First-principles data

Compound; System; Functional; Remark; Shortest distance from the molecule's Ru to the surface's Mo [Å]; Shortest distance from the molecule's C to the surface's Mo [Å]; Shortest distance from the molecule's H to the surface's Mo [Å]; Adsorption-induced elongation of the molecule's longest-stretched Ru-C bond [%]; net molecular charge in the adsorbed state (Bader partitioning) [e]
clean (110) facet of Mo; bis(ethylcyclopentadienyl)ruthenium adsorbed, simulation cell cross-section 1.12 nm²; r²SCAN+rVV10; the adsorbed molecule has a nearly broken bond; 2.55; 2.07; 1.93; 91; -2.13